{"compound": "Pt₂Hf₂Ca", "space_group": "I4/mmm, No. 139", "method": "DFT-r2SCAN", "permittivity at 633 nm (ε1)": -1.8, "permittivity at 633 nm (ε2)": 11}
{"compound": "AlY₂CaN", "space_group": "P4/mmm, No. 123", "method": "DFT-r2SCAN", "resistivity times mean free path along worst axis [×10⁻¹⁶ Ω m²]": 293}
{"compound": "PdP₂", "space_group": "C2/c, No. 15", "method": "DFT-r2SCAN", "mean Bader charge (Pd) [e]": 0.00, "mean Bader charge (P) [e]": 0.00}
{"compound": "Cs2Ho2PuSe6", "space_group": "C2/m", "method": "r2SCAN+rVV10", "field gradient Vzz (Cs) [×10²¹ V/m²]": -11.7, "field gradient's asymmetry (Cs)": 0.05, "quadrupole coupling size (Cs) [MHz]": 0.971, "highest NQR line (Cs) [MHz]": 0.208}